Within r²SCAN+rVV10, the reaction Si-N + HCl → Si-Cl + H-N of one molecule with one Si-N bond in vitreous Si4O5N2 (one representative 1.73 Å bond, attacked Si coordinated by 2 O and 2 N, leaving N by 3 Si at 123° and 125° to that bond) (remark: this method missed its lab check on reaction energies; a learned potential made the glass; the attacked bond doesn't fully break) is found to have a Δ_rE relative to the infinitely separated molecule and glass, negative if exoergic of 0.30 eV. Within rev-vdW-DF2, Rh(EtCp)(chd) adsorbed on Rh(111) precovered with 1.3 (EtCp) per nm² (1.57 nm² cell, chd: 1,3-cyclohexadiene) (remark: this method missed its lab check on clean surfaces) is found to have an adsorption energy E_ads (negative = bound) of -1.18 eV and a shift in adsorption energy vs. the clean surface (positive if weaker) of 0.32 eV. Interstitial Pd in CaF2 (space group Fm-3m) was studied in hybrid DFT (HSE06) (remark: a lower state may be missing; less sure for a partly filled d or f shell; the host's gap may be too narrow; this method missed its lab check), where its transition level ε(+/2+) measured from the VBM equals 3.13 eV, its transition level ε(+/2+) measured down from the CBM equals 6.32 eV, its transition level ε(0/+) measured from the VBM equals 5.24 eV, its transition level ε(0/+) measured down from the CBM equals 4.20 eV, its transition level ε(2-/0) measured from the VBM equals 7.84 eV and its transition level ε(2-/0) measured down from the CBM equals 1.60 eV. The 11 non-hydroxyl O atoms (those within 4 Å of the defect) at interstitial H (charge -1; as a hydroxyl; nearest metals In at 2.5 Å, In at 2.7 Å, In at 2.7 Å, In at 2.7 Å and In at 2.8 Å) in amorphous In-Ga mixed oxide with a molar In-to-Ga ratio of 2:1 was studied in DFT (r2SCAN) (remark: not checked against measurements; a learned potential made the glass; metals trap two of the electrons, and in HSE06 such forms are almost never as stable as charge +1; includes a lasting rearrangement of the glass; without the cell's charged background, about 0.2 eV higher per unit of positive charge), where its average O 1s XPS binding-energy shift (initial-state approximation, referenced to the same atoms without the defect) equals 0.01 eV. Within r²SCAN on r²SCAN+rVV10 geometries, a Si atom (bonded to 2 Cl, and to O of the surface) of intact adsorbed SiCl2 on α-quartz SiO2(0001) with 9.7 geminal silanols per nm² (coverage 0.70 per nm²) is found to have a net Bader charge of the silicon atom in the ground state of 1.53 e, a QTAIM charge of Si in the presence of the core hole, including the hole's charge of 1.49 e and a ΔN_Bader of the adsorbate (core-hole state minus ground state, overestimates charge transfer) of 0.25. zinc blende AlN co-doped with 4.17% Ga and 4.17% Gd on the cation sites (unstressed, disorder represented by a single Al44Ga2Gd2N48 quasirandom cell) was studied in r²SCAN+rVV10, where its cell volume normalized per cation site equals 21.44 Å³. The band of the symmetric N-C stretch of CH3 bonded to N (mixed with the rock of CH3 bonded to N; one mode per cell) at the reacting site after the step Si-H* + Mo(NtBu)2(NMe2)2 → Si-Mo(NtBu)2(NMe2)* + HNMe2 on (2×1)-reconstructed Si(100) surface with each dimer atom capped by a single H (slab model with a cell area of 1.2 nm²) was studied in r²SCAN+rVV10 (remark: the product may have lower forms), where its harmonic vibrational wavenumber ν̃ equals 981 cm-1 and its harmonic frequency with H replaced by D equals 841 cm-1. an intermediate of the gas-phase reaction Hf(CH3O)(MeCp)2(CH3) + HOSiH2OSiH2OH → Hf(OSiH2OSiH2OH)(CH3O)(MeCp)2 + CH4 (singlet, whose only reacting bonds are the old H-O and the new H-C, off the path; path: direct proton transfer from the second OH; second reactant: a molecular model of a pair of neighbouring silanols; surface modeled: silica) was studied in r²SCAN-D4//ωB97X-D3(BJ) (remark: not checked against measurements), where its relative enthalpy at 298 K (vs. separated reactants) equals -225.1 kJ/mol. Within HISS, a Ge dangling bond (backed by two Si and one Ge) with added OH near the interface of SiO2 on relaxed Si0.75Ge0.25(001) (Si0.75Ge0.25 side of interface 1, d = 0.9 Å) (remark: one site in one model; the site was built around H, so may be tight; a lower structure may be missing; not checked against measurements) is found to have a passivation energy with atoms taken from or released to O2 and H2 molecules, E_F at mid-gap of Si0.75Ge0.25 (negative exothermic) of -3.70 eV and a reaction energy for defect + H2O → passivated defect + 1/2 H2 (negative if exothermic), Fermi level at midgap of Si0.75Ge0.25 of -0.94 eV. Interstitial H (charge -1; 4.7 Å into the amorphous Al2O3 from the interface; nearest its centre are H at 0.0 Å, Al at 1.8 Å and Al at 1.8 Å) in a stack of a-HfO2 on a-Al2O3 was studied in PBEsol on HSE06 geometries (remark: atoms' shifts narrowly missed their lab check; one small model of the interface), where its change in O 1s binding energy on introducing the defect (initial-state model, single atom, lower in value of 2 kinds of site 2.5 Å from the defect centre) equals -0.18 eV, its change in O 1s binding energy on introducing the defect (initial-state model, single atom, higher in value of 2 kinds of site 2.5 Å from the defect centre) equals 0.13 eV, its change in O 1s binding energy on introducing the defect (initial-state model, single atom, lower in value of 2 kinds of site 2.7 Å from the defect centre) equals -0.26 eV, its change in O 1s binding energy on introducing the defect (initial-state model, single atom, higher in value of 2 kinds of site 2.7 Å from the defect centre) equals -0.08 eV, its defect-induced Al 2p core-level binding energy shift (initial-state approximation, mean of 2 atoms at 2.7 Å from the defect centre) equals -0.06 eV and its initial-state Al 2p binding energy shift due to the defect, for a single atom 2.9 Å from the defect centre equals -0.12 eV. Within TASK on r²SCAN geometries, c-SrTiO3:Y (Pm-3m) with Y_Sr on 6.25% of Sr sites, 1.0×10²¹ cm⁻³ (periodic dopants in charge state q = 0, undoped lattice parameters from r2SCAN, w/o SOC) (remark: not checked against measurements; forms that distort the whole host were lower) is found to have an E_F − E_C of 0.140 eV. A Zn atom (bonded to 4 O; 2.46 Å from the defect) at interstitial H (charge -1; as a hydroxyl; nearest metals Zn at 2.5 Å, In at 2.5 Å, Zn at 2.5 Å, In at 2.9 Å and Zn at 3.1 Å) in amorphous In-Zn mixed oxide with a molar In-to-Zn ratio of 2:1 was studied in LAK on r²SCAN geometries (remark: such values missed their lab check; a learned potential made the glass; it may ionize in a larger cell; metals trap two of the electrons, and in HSE06 such forms are almost never as stable as charge +1), where its ⁶⁷Zn quadrupole coupling constant (C_Q) equals 16.2 MHz.